First-principles data

We ran vdW-DF-cx on Hf4Ti4Ni3Pd (space group Pm) (remark: doubtful: it includes the strain energy of another functional's geometry) and found that its enthalpy of mixing ΔH_mix from the Pnma end members HfTiNi and HfTiPd is 2.415 meV/atom.